Compound & Space group & Case & Theory & Remark & Result \\
\hline
bare C54-TiSi2(001) & - & recoil ejection of Si from the surface, kick 25° from the outward normal at a random open azimuth to the Si atom, which has 4 Si-Ti and 3 Si-Si bonds to the surface and is outermost, 1.57 nm² cell at 0 K & PBEsol on r2SCAN geometries & not checked against measurements & ΔE for removal of neutral Si to infinity (all atoms frozen) 6.12 eV \\
clean GaAs(110) surface & - & F atom (in F5W; bonded to W; F-W 1.87 Å) of the adsorbed product of the step WF6 → WF5* + F*, adsorbate coverage of 0.74 per nm² & HSE06 ΔSCF on r2SCAN+rVV10 geometries & not checked against measurements; the product may have lower forms; less sure, as electrons probably drifted into a level that the hole pulls down & E$_B$(F 1s) − E$_B$(F 1s, F bonded to W in WF$_6$ gas) -3.96 eV \\
amorphous GaZnO_x (Ga/Zn = 1/5) & - & O atom (neighbours Zn at 1.95 Å (which has 4 O), Zn at 1.97 Å (4 O), Zn at 1.98 Å (4 O), Zn at 1.99 Å (4 O)), defect-free, melt-quenched sample 4 & r2SCAN ΔSCF & not checked against measurements; a learned potential made the glass & O 1s binding energy relative to the average for oxygen in the defect-free film -0.05 eV \\
reaction cyclo[CH$_2$CH$_2$CHCHCH$_2$CHCHCH]* → cyclo[CH$_2$CHCHCH$_2$CHCHCHCH]* + H* on Al/Cu-terminated θ-CuAl$_2$(101) & - & - & optB88-vdW//rev-vdW-DF2 & the same calculation in rev-vdW-DF2 missed its lab check & energy barrier for the surface reaction from the adsorbed initial state 1.13 eV \\
the gas-phase ligand exchange MoCl4 + Al(C2H5)3 → Mo(C2H5)Cl3 + Al(C2H5)2Cl & - & - & PBE0-D3(BJ)//ωB97X-D3(BJ) (ωB97X-V for some structures) & not checked against measurements; a far lower saddle may exist & TS enthalpy at 298 K vs. separated reactants (triplet path, step 2 of 2) -109.7 kJ/mol \\
Q³ α-cristobalite SiO$_2$(101) surface (4.9 SiOH nm⁻²) & - & band of the rock of CH2 bonded to C and N (mixed with the torsion of OH bonded to Si; C-C stretch of CH2 bonded to two C; the 2nd highest in wavenumber of 4 such; one mode per cell) at the reacting site after the step O-H* + SiMe3(NC4H8) → O-SiMe2(NC4H8)* + CH4, 1.6 nm² per periodic cell & rev-vdW-DF2 & not checked against measurements; the product may have lower forms & out-of-plane IR intensity per cell 0.5 km/mol \\
NiAl & Pm$\bar{3}$m & Si diffusion via vacancies, from substitutional Si on the Ni sublattice plus an Ni vacancy, the most stable pair having Si on an Al site & PBEsol on r2SCAN geometries & not checked against measurements; the host rearranges differently round the pair and the lone vacancy & E$_b$(solute–vacancy), with E$_b$ > 0 for attraction 0.16 eV \\
solid Ni(C8H16N3S2)2 (C8H16N3S2 has SMILES CCN(CC)C([S-])=NC(=S)N(C)C) & - & molecular solid crystallizing in P21/c, primitive cell containing 2 formula units & rev-vdW-DF2 & this method missed its lab check on differences between like compounds; this functional's sublimation energies depend on the pseudopotentials & solid-to-gas enthalpy change at 298 K 218.8 kJ/mol \\
(10$\bar{1}$4) facet of NiCl$_2$ & - & ligand transfer Cl* + Sn(acac)2 → acac* + SnCl(acac), which hands acac to a top Ni atom (originally bonded to 5 Cl), 1.44 nm² slab cell & ωB97M-V//r2SCAN+rVV10 & r2SCAN+rVV10 missed its lab check on barriers; a higher saddle may lie on the way; a lower path may exist; crowded by its periodic images; no saddle was found; the barrier may be largely the molecule's release from another site & E$_a$,overall (largest rise from any state to a later one, incl. desorption) 1.37 eV \\
surface-hydroxylated m-HfO$_2$($\bar{1}$11) (2.3 OH_t and 2.3 OH_br per nm²) & - & surface Hf atom (bonded to 6 O, and to N of the adsorbate; 1.5 Å below the adsorbate-free surface's top heavy atom; one of 2 alike) beside intact adsorbed W(NtBu)2(NMe2)2, adsorbate coverage of 0.57 per nm² & r2SCAN on r2SCAN+rVV10 geometries & at best metastable, as a reacted form is lower & Bader effective charge of hafnium in the ground state 2.64 e; QTAIM charge of Hf in the presence of the core hole, including the hole's charge 2.76 e; full span of initial-state Hf 4f7/2 XPS shifts within the set of like atoms (highest − lowest) 0.28 eV \\
gaseous SnCl2(NEtMe) & - & name: dichloro(ethylmethylamido)tin & binary-encounter-Bethe (BEB) theory on G0W0 levels//ωB97X-D3(BJ) & not checked against measurements & total EI cross section (70 eV) 22.6 Å²; total EI cross section (100 eV) 21.5 Å²; total EI cross section (200 eV) 16.5 Å²; total EI cross section (500 eV) 9.41 Å²; total EI cross section (1000 eV) 5.63 Å² \\
gas-phase dissociation Te(NHMe)(NEtMe)⁻ → Te(NEtMe) + NHMe⁻ & - & - & ωB97M-V//ωB97X-D3(BJ) & not checked against measurements & ΔE$_{diss}$(0 K) 1.89 eV \\
amorphous InZnO_x (In/Zn = 5/1) & - & O atom (neighbours Zn at 1.99 Å (which has 4 O), In at 2.11 Å (6 O), In at 2.12 Å (5 O); 3.23 Å from the defect) at an O vacancy (charge 0; the missing O was bonded to 3 In and 1 Zn; nearest metals In at 2.0 Å, In at 2.2 Å, In at 2.5 Å, Zn at 3.3 Å and In at 3.5 Å) & r2SCAN & not checked against measurements; a learned potential made the glass; it may ionize in a larger cell; with the core hole its sign may differ & initial-state O 1s core-level shift (CLS) from the mean O binding energy in the defect-free film 0.04 eV; initial-state chemical shift of the O 1s XPS binding energy from the same atom's defect-free value -0.40 eV \\
the seventh intermediate in the aqueous cleavage of the Si-N bond of Si(NH2)2F-N(SiH3)2 (a cluster model of silicon nitride) by water (helped by NH3) & - & 3 further explicit waters, etchant at 1 mol/L, associative path; at this point: adduct & ωB97M-V/SMD//B3LYP-D4 & - & Wiberg bond order between the central Si and the leaving N 0.35; IAO charge on the central Si atom 1.79 e; IAO partial charge of the leaving nitrogen atom -1.08 e \\
single Mn adatom on 1.5% biaxially tensile-strained Ag(111) & - & - & transition-state theory on PBEsol with r2SCAN+rVV10's prefactor & not checked against measurements; only a scale, as the barrier is under 3 kT & hopping rate per path in the easiest direction at 25 °C 1.8e+11 s⁻¹; hopping rate per path in the easiest direction at 100 °C 2.8e+11 s⁻¹; hopping rate per path in the easiest direction at 250 °C 4.7e+11 s⁻¹; hopping rate per path in the easiest direction at 400 °C 6.2e+11 s⁻¹ \\
pristine aluminum (111) substrate & - & C atom (in C4F4; bonded to 2 F and C, and to Al of the surface) of reacted hexafluorobutadiene (split into 2 × F (on Al) and C4F4 (on Al)), adsorbate coverage of 0.91 per nm² & PBEsol ΔSCF on r2SCAN+rVV10 geometries & its lab check passed, but had no case like this; other products may be lower & C 1s core-level binding energy (CLBE, Fermi-level reference, aligned to one measured peak) 287.26 eV \\
CaF$_2$ & Fm$\bar{3}$m & Cr interstitial defect, using elemental reference phases for the atomic chemical potentials & r2SCAN with HSE06 band edges & a lower state may be missing; an unsure finite-size correction; not checked against measurements & E$_{form}$ (E$_F$ at midgap) 2.02 eV; thermodynamically stable charge state at E$_F$ = E$_{VBM}$ + E$_g$/2 2 e \\
amorphous InGaO_x (In/Ga = 2/1) & - & O atom (bonded to 4 In; 2.91 Å from the defect) at an O vacancy holding one H (charge -1; as H on metal; the missing O was bonded to 4 In; nearest metals In at 2.1 Å, In at 2.2 Å, In at 2.3 Å, In at 2.4 Å and Ga at 2.7 Å) & LAK on r2SCAN geometries & such values missed their lab check; a learned potential made the glass; it may ionize in a larger cell; metals trap two of the electrons, and in HSE06 such forms are almost never as stable as charge +1 & C_Q (e²qQ/h) of ¹⁷O 3.34 MHz \\
surface-hydroxylated anatase TiO$_2$(001) (4.7 OH_t/nm²) & - & C atom (in C11H19O2Ti; bonded to 3 H and C; 4.4 Å above the adsorbate-free surface's top heavy atom; one of 3 alike) of the adsorbed product of the step O-Ti(C5Me5)(OMe)2* + H2O → O-Ti(C5Me5)(OH)(OMe)* + MeOH (earlier: Ti(C5Me5)(OMe)3 binds at O-H and loses OMe as MeOH), adsorbate coverage of 0.78 per nm² & r2SCAN ΔSCF on r2SCAN+rVV10 geometries & not checked against measurements; the real surface's full reconstruction is left out; the product may have lower forms & core-level C 1s binding-energy shift (relative to C bonded to 3 H and C in gaseous Ti(C5Me5)(OMe)3) 0.91 eV; initial-state part of the C 1s shift (relative to C bonded to 3 H and C in gaseous Ti(C5Me5)(OMe)3) 1.65 eV; final-state (screening) part of the C 1s shift (relative to C bonded to 3 H and C in gaseous Ti(C5Me5)(OMe)3) -0.74 eV \\
Ge(111):H (1 H per top Ge) & - & etch step (*Ge)SiHCl2 → *GeH + SiCl2(g) (SiCl2 leaving), A$_{cell}$ = 1.25 nm² & HSE06-D3(BJ)//r2SCAN+rVV10 with a CCSD(T) cluster correction & r2SCAN+rVV10 missed its lab check on barriers & kinetic barrier 2.32 eV; effective activation energy E$_a$,eff (largest rise from any state to any subsequent state, desorption included) 2.32 eV \\
In-doped wurtzite GaN with In on 8.33% of cation sites & - & (0001)-oriented film at -2% epitaxial strain, biaxial, one Ga$_{44}$In$_4$N$_{48}$ special quasirandom structure, uniform switching through the hexagonal layered (h-BN-type) phase & LDA & not checked against measurements & transition-state energy for polarization switching, relative to the initial polar state 666.0 meV per formula unit; energy difference between the reversed and initial states at fixed dopant positions 0.0 meV per formula unit; half the switched polarization along c 142.6 μC/cm² \\
rutile GeO2 & P42/mnm & Sb on Ge's site next to Si on Ge's site, charge +1 & r2SCAN & such values missed their lab check & average change in oxygen 1s binding energy from its perfect-crystal value for 2 atoms 1.2 Å from the defect center (initial-state approximation) 0.64 eV; average change in oxygen 1s binding energy from its perfect-crystal value for 2 atoms 2.3 Å from the defect center (initial-state approximation) 0.17 eV; average change in oxygen 1s binding energy from its perfect-crystal value for 2 atoms 2.5 Å from the defect center (initial-state approximation) 0.80 eV; average change in oxygen 1s binding energy from its perfect-crystal value for 2 atoms 3.0 Å from the defect center (initial-state approximation) 0.23 eV; average change in oxygen 1s binding energy from its perfect-crystal value for 2 atoms 3.2 Å from the defect center (initial-state approximation) 0.70 eV; average change in oxygen 1s binding energy from its perfect-crystal value for 3 atoms 3.6 Å from the defect center (initial-state approximation) 0.37 eV \\
wurtzite GaN & P63mc & Li on Ga's site next to S on N's site, charge 0, spin 1/2, about Cs symmetry, nucleus: Ga with 4 N at 1.94 to 1.96 Å, 3.51 Å from the atom with the most spin, mean of 2 alike & PBEsol on HSE06 geometries & the isotropic part lacks core polarization & Fermi contact term for ⁶⁹Ga -8.37 MHz; anisotropic part (A∥ − a$_{iso}$)/2 of the ⁶⁹Ga hyperfine interaction 0.27 MHz \\
loss of one H atom from adsorbed CH$_3$CHC to the surface, forming CH$_2$CHC* and H*, on Si-terminated Mo$_5$Si$_3$(110) & - & - & optB88-vdW//rev-vdW-DF2 & the same calculation in rev-vdW-DF2 missed its lab check & energy barrier for the surface reaction from the adsorbed initial state 1.14 eV \\